{"formula": "c-[CCHCHCHCHCH]* + O* → c-[CCCHCHCHCH]* + OH* on Rh(211)", "xc": "harmonic transition-state theory on RPBE//rev-vdW-DF2", "log10 of the forward rate constant in s⁻¹ at 200 °C, per site at unit coverages": 0.9, "log10 of the forward rate constant in s⁻¹ at 300 °C, per site at unit coverages": 3.0, "log10 of the forward rate constant in s⁻¹ at 400 °C, per site at unit coverages": 4.5, "log10 of the backward rate constant in site⁻¹ s⁻¹ at 300 °C and unit coverages": 1.9}